When bromine dissolved at low concentration in HfNb5C6 in C2/m, no. 12 is calculated with r²SCAN, the enthalpy of solution of Br substituting for C is 3.75 eV, the solution energy of Br on the C site at saturation is 5.19 eV and the misfit volume of substitutional bromine on the carbon sublattice is 16.7 Å³.

When a dilute Br solute in HfNb2C2 in Immm is calculated with r²SCAN, the enthalpy of solution of Br substituting for C is 3.51 eV, the solution energy of Br on the C site at saturation is 5.55 eV and the misfit volume of substitutional bromine on the carbon sublattice is 13.7 Å³.

We ran r²SCAN on a dilute Br solute in V4AlC3 MAX phase in P63/mmc and found that its enthalpy of solution of Br substituting for C is 4.98 eV, its solution energy of Br on the C site at saturation is 6.57 eV and its misfit volume of substitutional bromine on the carbon sublattice is 16.1 Å³.

We ran r²SCAN on bromine dissolved at low concentration in Ti3MoC3 in Cmcm, no. 63 and found that its enthalpy of solution of Br substituting for C is 2.56 eV, its solution energy of Br on the C site at saturation is 4.21 eV and its misfit volume of substitutional bromine on the carbon sublattice is 12.3 Å³.